Compound, Symmetry, System, Method, Remark, Result
MgCd3Te4, "Pm-3m, #221", -, TM, -, formation energy -0.41 eV/atom
(110)-oriented PbSe2 surface, "Pa-3, #205", 7.6 Å film, HSE12, -, theoretical band gap 0.00 eV
Ga2Ti2O7, "P21/c, #14", "Ga-site Cd, 1 in 8", SOGGA, doubtful: it includes the strain energy of another functional's geometry, substitution energy 3.74 eV
(10-11)-oriented MgNi6Ga8 surface, "R-3, #148", 11.2 Å film, DFT-HSE06, -, work function 4.47 eV